DFT results

orthorhombic TiCuAl (space group Amm2) by r2SCAN → volume 14.5 Å³/atom
ZrNiH3 (space group Cmcm) by r2SCAN → volume 7.9 Å³/atom
orthorhombic La<sub>9</sub>Ni<sub>5</sub>O<sub>19</sub> (space group Fmm2) by r2SCAN+U → volume 14.3 Å³/atom
LaAl4 (space group I4/mmm) by r2SCAN+rVV10 → volume 21.1 Å³/atom